Computed values

compound; space group; case; functional; distance from Ga to its farthest first-shell neighbor [Å]; volume change [%]
In₃GaTe₂Se₂; F222; P = 3 GPa; r²SCAN; 3.455; -9.601